{"formula": "W(110)-(2×1)-O (0.5 ML, threefold hollow sites)", "case": "reaction HfCl4 → HfCl3* + Cl* at a full inhibitor layer of aniline (bound by aniline → C6H6N* + ½ H2; 3.5 per nm²), lateral cell area 1.70 nm², under 10 Pa of gas", "xc": "transition-state theory on optB88-vdW//r2SCAN+rVV10", "remark": "not checked against measurements; the top may be a constrained point on the way into the layer; with estimated vibrations", "log10 of the rate constant of the reaction from the adsorbed state in s⁻¹ (250 °C)": -3.1}